{"formula": "cyclo[CCHCH(O)CHCHCH]_ad → CHCCHCHCHCHO_ad on the (0001) surface of Ru", "xc": "harmonic transition-state theory on RPBE//rev-vdW-DF2", "log10 k_fwd (s⁻¹) at 200 °C": 5.4, "log10 k_fwd (s⁻¹) at 300 °C": 6.9, "log10 k_fwd (s⁻¹) at 400 °C": 7.9, "base-10 logarithm of the reverse reaction rate constant in s⁻¹ at 300 °C": -0.1}
{"formula": "Mo(C6H6)(CO)3* → Mo(CO)3* + C6H6* on Mo(110) precovered with 11.4 O atoms/nm²", "case": "in-plane cell area 1.75 nm²", "xc": "harmonic transition-state theory on RPBE//rev-vdW-DF2", "remark": "the layer rearranges into a higher form than its reference, and a lower one may exist; the layer has a lower arrangement that the search missed; the surface itself rearranges; only an estimate, as no saddle converged; the reactant is unbound in this method, so this means little", "log10 k_fwd (s⁻¹) at 200 °C": -12.5, "log10 k_fwd (s⁻¹) at 300 °C": -8.0, "log10 k_fwd (s⁻¹) at 400 °C": -4.8}
{"formula": "surface reaction cyclo[CCCH2CHCCHCHCH2](ads) → cyclo[CCCH2CHCCCHCH2](ads) + H(ads) on Rh(211)", "xc": "harmonic transition-state theory on RPBE//rev-vdW-DF2", "log10 k_fwd (s⁻¹) at 200 °C": 10.7, "log10 k_fwd (s⁻¹) at 300 °C": 11.1, "log10 k_fwd (s⁻¹) at 400 °C": 11.4, "log10 of the reverse reaction rate per site in s⁻¹ at unit coverages and 300 °C": 7.5}
{"formula": "reaction SiF* + H* → HF* + Si* on Si-terminated hexagonal MoSi2(10-11)", "xc": "harmonic transition-state theory on RPBE//rev-vdW-DF2", "log10 of the forward rate constant in s⁻¹ at 200 °C, per site at unit coverages": -7.5, "log10 of the forward rate constant in s⁻¹ at 300 °C, per site at unit coverages": -3.8, "log10 of the forward rate constant in s⁻¹ at 400 °C, per site at unit coverages": -1.3, "log10 of the reverse reaction rate per site in s⁻¹ at unit coverages and 300 °C": 6.7}
{"formula": "surface reaction Si2H6_ads → SiH3SiH2_ads + H_ads on Ir(111) with 7.8 × 10¹⁴ cm⁻² of preadsorbed Si", "case": "in-plane cell area 1.03 nm²", "xc": "harmonic transition-state theory on RPBE//rev-vdW-DF2", "remark": "the reactant is unbound in this method, so this means little", "log10 k_fwd (s⁻¹) at 200 °C": 8.7, "log10 k_fwd (s⁻¹) at 300 °C": 9.2, "log10 k_fwd (s⁻¹) at 400 °C": 9.6}